DFT results

W4Ru6NiPt (space group P1)
functional: DFT (r2SCAN)
crystallographic density Dx: 15.43 g/cm³
average nearest-neighbor distance: 2.646 Å
lattice constant a: 4.723 Å
unit-cell edge length b: 5.431 Å
c lattice constant: 7.227 Å
average distance between Ni and its 12 nearest neighbours: 2.731 Å

rock salt magnesia, Pt at the Mg position (Pt_Mg), 1 in 27
functional: BEEF-vdW
remark: doubtful
calculated largest energy gap near the Fermi level: 1.135 eV
lab value: undoped MgO (magnesia, Fm-3m): band gap = 7.8 eV

Ni2Co3Ir(11-20) (space group P3m1, trigonal), 5.1 Å film
functional: hybrid DFT (HSE06)
density of electronic states g(E) within roughly 0.2 eV on either side of the Fermi level: 0.296 states/eV per atom
spin polarisation in the vicinity of the Fermi level: 1.20 %

FePO4 (space group P-1), neutral Fe vacancy, 36-atom cell, from the pure elements
functional: DFT-PBEsol
remark: doubtful: the cell isn't fully relaxed
defect formation energy: 6.53 eV